DFT results

[HSE06+D3] AgCuInAlTe₄ (space group I-4, No. 82): calculated band gap Eg = 1.56 eV
[DFT-HSE06] Al₁₀Ge₂O₁₉ (space group Cmc2₁, No. 36): calculated band gap Eg = 4.16 eV
[a hydrogen-like model (on r2SCAN's band mass)] marcasite FeTe₂ (space group Pnnm, No. 58), Ir_Fe center (remark: a hydrogen-like estimate): EC − ED = 0.01 eV, ionisation energy of the defect's deepest level with respect to the closer band edge = 0.01 eV
[DFT-r2SCAN] Ni₅Si₃ (space group P6₃/mcm, No. 193): crystallographic density Dx = 7.06 g/cm3, decomposition energy ΔEd (compound minus competing phases) = 38 meV/atom, cohesive energy = 5.12 eV atom⁻¹, D(EF) = 0.38 per eV per atom
[HSEsol] Ti(CO₃)₂ (space group P2₁/c, No. 14): formation enthalpy = -1.99 eV atom⁻¹
[DFT-HSE06] cubic spinel ZnIn₂O₄: calculated band gap Eg = 3.00 eV
[DFT-PBEsol] Ti₁₆MnC₈As₇ (space group P-6m2, No. 187): formation enthalpy = -0.88 eV atom⁻¹
[DFT-r2SCAN] MnFeGa2 (space group P4/mmm), (111) surface: r2SCAN-calculated oxygen adsorption energy ΔE_O = -0.30 eV, r2SCAN-calculated carbon adsorption energy ΔE_C = 3.42 eV, r2SCAN-calculated ΔΔE_ads(C − O) = 3.72 eV
[DFT-r2SCAN] Ba₃Mo₂O₉ (space group R-3c, No. 167): depth of the electron polaron state below the conduction band minimum = 1.50 eV, electron self-trapping energy = 0.57 eV, small electron polaron binding energy on a metal or metalloid site = 0.57 eV
[r2SCAN+U+rVV10] Sr₂NiUO₆ (space group P2₁/c, No. 14): modulus of rigidity (G) = 54 GPa, E = 143 GPa
[DFT-r2SCAN] Ti₃SiN (space group Cmcm, No. 63), Nᵢ center: N–host binding energy for a single guest atom = 0.70 eV, V(host + one N atom) − V(host) = 5.6 Å³, change in the cell's net magnetic moment due to a single nitrogen interstitial = 0.00 Bohr magnetons
[r2SCAN (on a learned potential's structures, which DFT didn't relax again where its forces were small, with any size correction from that potential's own relaxations)] Mg₂GeO₄ (space group Pnma, No. 62): interstitial Cu migration barrier along the lowest-energy path = 0.983 eV